DFT results

Within PET-OMat-S (machine-learned potential), SrAl<sub>2</sub>S<sub>4</sub> [I422, No. 97] is found to have a shear modulus (Hill average) of 21.44 GPa, a Young's modulus (Hill average) of 53.73 GPa, an elastic constant C11 of 53.48 GPa, an elastic constant C12 of 23.99 GPa, an elastic constant C13 of 16.95 GPa and an elastic constant C33 of 116.1 GPa.

Within TPSS, TiIrGe [P-6m2] is found to have a volume of 15.0 Å³ per atom.

Within DFT-r2SCAN, AgHg<sub>2</sub>Cu<sub>3</sub> [P-3m1, No. 164] (remark: without LO-TO splitting) is found to have a highest zone-center phonon frequency of 162 cm⁻¹.

Hg<sub>3</sub>SSe<sub>2</sub> [P3m1, No. 156] (ε_[11-20] = -1.6%, uniaxial) was studied in PET-MAD-S 1.6 (machine-learned potential), where its lowest optical phonon at the zone centre (negative if imaginary) equals 15.71 cm⁻¹.